Task: estimate the GGA-PBEsol result for Y diffusion along the Σ11 (113)[1-10] symmetric tilt grain boundary in fcc Ir (remark: the same calculation in r2SCAN missed its lab check).
Answer: Em(Y_Ir–V_Ir) along [1-10] 3.51 eV and Em(Y_Ir–V_Ir) along [33-2] 4.26 eV